At the AM05 level, S substituting for C in TiNb3CN3 [Pm-3m] (1 in 4) shows a mean density of states in a window of roughly ±0.4 eV centred on E_F of 0.423 states/eV per atom.
According to r2SCAN, a neutral B interstitial defect in Ca₃AuAl₃Ge₂ [#157] (27 atoms/cell) has a mean density of states in a window of roughly ±0.4 eV centred on E_F of 0.240 states/eV per atom.
According to r2SCAN, Sb substituting for Sn in antiperovskite Yb3SnO [Pm-3m] (1 in 8) has a lattice parameter a of 4.754 Å, a ⟨d_NN⟩ (dopant site, 12-fold coordination) of 3.378 Å and a ΔV_atom/V_atom of -0.244 %.
At the r2SCAN level, a (100) slab of NbFeNiGa [#119] (d_slab = 7.7 Å) shows a ⟨d_NN⟩ of 2.480 Å, a film thickness (nucleus to nucleus) of 6.110 Å and a shortest interatomic distance of 2.419 Å.
At the r2SCAN level, a Br-on-Te substitution in Sr₂OTe [#63] (on 1 of 8 sublattice sites) (remark: doubtful) shows a total spin moment m_s of the cell of 0.325 μ_B and a maximum site-projected spin moment of 0.005 μ_B.
According to r²SCAN+SOC, a neutral Pt-on-In antisite in SrPt₂ZnIn [#119] (25-atom supercell, referenced to the pure elements) (remark: doubtful: it includes the strain energy of another functional's geometry) has an energy of formation of 0.75 eV.
At the r²SCAN+D3(BJ) level, Mg₄Ag₃Sn [#166] shows a mean density of states in a window of roughly ±0.4 eV centred on E_F of 0.260 states/eV per atom.
At the MACE-MPA-0 (machine-learned potential) level, BaNiSi [#129] (remark: without LO-TO splitting) shows a highest optical phonon frequency at Γ of 292 cm-1.
At the PBEsol level, a neutral vacant Sb site in CsRbAgSb [#11] (32-atom supercell, referenced to the pure elements) shows an energy of formation of 2.72 eV.
At the HSE06 level, NbMo₃ [#71] shows a cell volume per atom of 15.9 Å³/atom.
According to HSE06, a sheet of Pb2SBr2 [Cmcm] (2 layers) has a theoretical band gap of 2.70 eV.
At the rVV10 level, Ge substituting for Si in SrSiO3 [Pm-3m] (1 in 8) (remark: doubtful: it includes the strain energy of another functional's geometry) shows a substitution energy of 2.78 eV.
According to HSE06, a (110) slab of Rb₂AcOsO₆ [#225] (d_slab = 12.3 Å) (remark: doubtful: it includes the strain energy of another functional's geometry) has a surface energy σ of 0.70 J m-2.
According to MGGAC, a neutral Ti-on-Ta antisite in TiTaCo₂ [#123] (32 atoms/cell) has a mean density of states in a window of roughly ±0.4 eV centred on E_F of 0.734 states/eV per atom.
According to PBE0, a neutral Sb-on-As antisite (site 3 of 3) in In8As7Sb [P-4m2] (32-atom cell) has a theoretical largest gap near E_F of 0.672 eV and a theoretical energy of the lowest unoccupied state relative to the highest occupied state of 0.672 eV.
According to PBEsol, a (110) slab of La₂AgCu [#123] (d_slab = 13.1 Å) has a workfunction of 2.86 eV.